Simulation summary

compound & case & method & remark & result \\
\hline
ZrO$_{2}$:Ga,V (3.12 and 3.12 cat%, respectively) in the monoclinic P21/c phase & fully relaxed Zr$_{30}$GaVO$_{64}$ supercell, one special quasi-random structure & r²SCAN+rVV10 & - & effective coordination number around O 3.3; average bond length of O 2.116 Å \\
adsorbate-free Cu(100) & surface Cu atom (bonded to 8 Cu, and to N of the adsorbate; 0.2 Å above the adsorbate-free surface's top heavy atom; one of 2 alike) beside intact adsorbed SiMe2(NMe2)2, 0.99 nm⁻² coverage & r²SCAN ΔSCF on r²SCAN+rVV10 geometries & its lab check passed, but had no case like this & Cu 2p3/2 core-level binding energy relative to E$_{F}$ (calibrated against one experimental peak) 932.39 eV; Cu 2p3/2 BE shift from the substrate signal -0.41 eV; initial-state contribution to the substrate-referenced copper 2p3/2 binding-energy shift -0.62 eV; final-state term of ΔE$_{B}$(Cu 2p3/2) relative to the substrate peak 0.21 eV \\
gallium zinc oxide (amorphous, 5 Ga per 1 Zn) & Zn atom (neighbours O at 1.86, 1.87, 2.11 and 2.42 Å; nearest metal Ga at 2.81 Å; 2.44 Å from the defect) at an O vacancy (charge +2; the missing O was bonded to 2 Ga and 1 Zn; nearest metals Ga at 1.8 Å, Zn at 2.4 Å, Ga at 2.5 Å, Ga at 3.2 Å and Ga at 3.5 Å) & LAK on r²SCAN geometries & such values missed their lab check; a learned potential made the glass & ⁶⁷Zn quadrupole coupling C_Q (eQV_zz/h) -45.9 MHz; EFG tensor asymmetry 0.87 \\
Ti-O bond scission by aqueous HF$_{2}$⁻ in TiF$_{3}$-OSi(OH)$_{3}$ (a model cluster for Ti silicate) & 3 additional explicit water molecules, 1 M etchant, pathway in which the metal first binds the incoming group & r²SCAN-D4/SMD//B3LYP-D4 & this method missed its lab check; the change with temperature is unreliable; the metal has fewer neighbors than in many solids, so may react far more easily than its film; the metal may hold too few waters; ωB97M-V's barriers on metals are below measured ones; forms with a further bridge, which can be much lower, were left out & log10 of the Eyring rate constant per bond (s⁻¹) at 80 °C and 1 M etchant 8.0 \\
lone In ad-atom on Pd(100) & - & RPBE & the same calculation in r2SCAN+rVV10 missed its lab check on metal adatoms; the slab's magnetism may be an artefact & ΔE$_{ads}$ from the free atom (negative = exothermic) -3.423 eV \\
SiHMe3 adsorbed on bare Al(111) & coverage 0.91 per nm², intact & r²SCAN+rVV10 & some Bader basins are ill defined & net QTAIM charge of the adsorbate -0.08 e \\
Au adsorbed on free-standing single-layer MoSi$_{2}$N$_{4}$ & - & DFT-HSE06 & such values missed their lab check & (0/-) acceptor level above the valence band 1.49 eV; (0/-) acceptor level below the conduction band 0.79 eV; vacuum-referenced (0/-1) charge transition level -4.30 eV \\
indium zinc oxide (amorphous, 5 In per 1 Zn) & In atom (bonded to 5 O; to 6 O without the defect; 2.66 Å from the defect) at an O vacancy (charge +2; the missing O was bonded to 4 In; nearest metals In at 2.3 Å, In at 2.7 Å, In at 2.7 Å, In at 2.9 Å and In at 3.5 Å) & LAK on r²SCAN geometries & such values missed their lab check, which had only other elements; a learned potential made the glass; includes a lasting rearrangement of the glass & ¹¹⁵In nuclear quadrupole coupling constant (C_Q) 223 MHz \\